First-principles data

Calculations on AgBGe (P63/mmc) with MACE-MPA-0 (machine-learned potential) (remark: doubtful: it relaxed to a cell whose proportions differ from the given one's by over 8%) yield a VRH shear modulus G of 18.92 GPa, a modulus of elasticity (Hill average) of 53.74 GPa, a C11 of 212.9 GPa, a C12 of 144.7 GPa, a C13 of 66.38 GPa and a C33 of 119.0 GPa.

With PET-OMat-S (machine-learned potential), we obtain for rock-salt zirconium monoboride a VRH shear modulus G of 54.50 GPa, a modulus of elasticity (Hill average) of 146.9 GPa, a C11 of 345.7 GPa, a C12 of 68.63 GPa, a C44 of 25.72 GPa and a VRH Poisson's ratio of 0.348.